Calculated properties

PuOsB$_{2}$ [Pnma, orthorhombic], W atom occupying a Pu lattice site (WPu), 1 out of 8
functional: r2SCAN
DOS within ~0.4 eV of E$_{F}$: 0.566 states/eV per atom
spin polarization near E$_{F}$: 48.37 %
cell spin magnetic moment: 29.33 Bohr magnetons
maximum local spin moment: 4.489 Bohr magnetons

Gd2CoAl4Ge2 [I4/mmm], (100) surface, 6.2 Å film
functional: PBEsol
DOS within ~0.2 eV of E$_{F}$: 0.658 states/eV per atom
spin polarization near E$_{F}$: -17.34 %
maximum local spin moment: 7.012 Bohr magnetons